Computed values

Formula & Symmetry & System & Theory & Electronic DOS in a window of about ±0.4 eV centered on the Fermi energy [states/eV per atom] \\
\hline
Mg3Hf3Zr & P63/m & - & OFR2 & 0.863 \\
Zr2CuAs4 & P-4m2 & Sn substituting for As (site 1 of 3), 1 in 16 & LDA & 0.260 \\